Q: What does PET-OMat-S (machine-learned potential) give for InAlPSb (R3m)?
A: The min. optical phonon freq. at Γ (imag. as negative) is 35.10 cm^-1.

Q: What does AM05 give for MgRuCoSi (F-43m, cubic)?
A: The volume is 12.1 Å3/atom.

Q: What does DFT (r2SCAN) give for CdSnGeZnO₄ (Pm, monoclinic) (shear strain of +4.5% between the [010] and [001] directions)?
A: The strain energy per atom is 1.873 meV atom⁻¹ and the tangential stress is 0.911 GPa.

Task: estimate the DFT (PBEsol) result for CoAuSn4 (P4/mmm).
Answer: in-plane ρλ product 15.58 10⁻¹⁶ Ω m², ρ0λ along c 13.23 10⁻¹⁶ Ω m², Poisson's ratio (Voigt–Reuss–Hill average) 0.374, longitudinal sound speed in the polycrystalline material 3.623 km s⁻¹, polycrystalline shear wave velocity 1.624 km s⁻¹ and θD from the mean sound velocity 195.2 K

Task: estimate the MACE-MPA-0 (machine-learned potential) result for Pb₂Sn₂SeTe₃ (R3m, rhombohedral).
Answer: formation energy from the elements -0.40 eV/atom

Task: estimate the HSE06+D3(BJ) result for InSbSTe2 (C2/m).
Answer: CBM effective mass 0.26 mₑ

Task: estimate the DFT (r2SCAN) result for Ga₂AlN₃ (Imm2, orthorhombic).
Answer: lattice parameter a 3.154 Å, unit-cell edge length b 9.462 Å, lattice parameter c 4.456 Å, volumetric mass density 5.206 g cm⁻³, mean nearest-neighbour (NN) spacing 1.907 Å and shortest Al nearest-neighbour distance 1.883 Å

Task: estimate the DFT (PBEsol) result for YNiAl₅ (P4/mmm, tetragonal).
Answer: single-crystal elastic constant C33 213.1 GPa, single-crystal elastic constant C44 57.42 GPa, Poisson's ratio (Voigt–Reuss–Hill average) 0.206, longitudinal sound speed in the polycrystalline material 6.955 km s⁻¹, polycrystalline shear wave velocity 4.233 km s⁻¹ and θD from the mean sound velocity 541.8 K